formula; symmetry; method; remark; result
Ga₃AgAs₂Se₂; P4̄m2; r2SCAN; -; "aa component of the lattice thermal conductivity tensor at 300 K (BTE with r2SCAN force constants) 3.09 W/m-K; component of the lattice thermal conductivity tensor along b at 300 K (DFT-r2SCAN, BTE) 3.09 W/m-K; κL,c(300 K) from DFT (r2SCAN) + phonon BTE 0.95 W/m-K; r2SCAN BTE mean free path Λ50 at 50% thermal conductivity accumulation at 300 K 13.3 nm; r2SCAN-BTE orientationally averaged lattice thermal conductivity at 300 K in the isotopically pure limit 2.40 W/m-K; 4-phonon to total scattering rate ratio for heat-carrying modes (phonon BTE, r2SCAN, 300 K) 21.6 %"
Zn₂Ba₃P₄; C2/m; r²SCAN+rVV10; without scattering by electrons; "aa component of the lattice thermal conductivity tensor at 300 K (BTE with r2SCAN force constants) 2.17 W/m-K; component of the lattice thermal conductivity tensor along b at 300 K (DFT-r2SCAN, BTE) 2.76 W/m-K; κL,c(300 K) from DFT (r2SCAN) + phonon BTE 1.97 W/m-K; r2SCAN-BTE orientationally averaged lattice thermal conductivity at 300 K in the isotopically pure limit 2.35 W/m-K; maximum directional lattice thermal conductivity at 300 K from the Boltzmann transport equation with r2SCAN 2.76 W/m-K"
calcium monophosphide; P6̄2m; r2SCAN; -; "aa component of the lattice thermal conductivity tensor at 300 K (BTE with r2SCAN force constants) 8.36 W/m-K; component of the lattice thermal conductivity tensor along b at 300 K (DFT-r2SCAN, BTE) 8.36 W/m-K; κL,c(300 K) from DFT (r2SCAN) + phonon BTE 8.97 W/m-K; r2SCAN BTE mean free path Λ50 at 50% thermal conductivity accumulation at 300 K 27.6 nm; r2SCAN-BTE orientationally averaged lattice thermal conductivity at 300 K in the isotopically pure limit 8.73 W/m-K; 4-phonon to total scattering rate ratio for heat-carrying modes (phonon BTE, r2SCAN, 300 K) 6.8 %"
ordered Mg₀.₄Zn₀.₆Te₀.₂S₀.₈; I4̄m2; r2SCAN; -; "aa component of the lattice thermal conductivity tensor at 300 K (BTE with r2SCAN force constants) 8.87 W/m-K; component of the lattice thermal conductivity tensor along b at 300 K (DFT-r2SCAN, BTE) 8.87 W/m-K; κL,c(300 K) from DFT (r2SCAN) + phonon BTE 3.54 W/m-K; r2SCAN BTE mean free path Λ50 at 50% thermal conductivity accumulation at 300 K 46.5 nm; r2SCAN-BTE orientationally averaged lattice thermal conductivity at 300 K in the isotopically pure limit 7.35 W/m-K; 4-phonon to total scattering rate ratio for heat-carrying modes (phonon BTE, r2SCAN, 300 K) 10.5 %"